Calculated properties

O interstitial near the amorphous Al2O3/amorphous In3GaZn2O8 interface, 3.6 Å into the amorphous Al2O3 from interface 1, bonded to 1 Al + 1 In + 1 O at charge +1, bonded to 3 Al at charge -2
functional: HSE06
remark: one site in one model; the glass itself may hold the carrier; its depth differs with its charge; this method missed its lab check; includes rebonding
Franck–Condon (vertical) transition level from charge +1 to 0, above E_v of a-In3GaZn2O8: 2.59 eV
energy gained by relaxing the defect in charge state 0 from the geometry of charge state +1: 1.77 eV
configuration-coordinate difference ΔQ between the +1 and 0 charge states: 9.5 amu^½ Å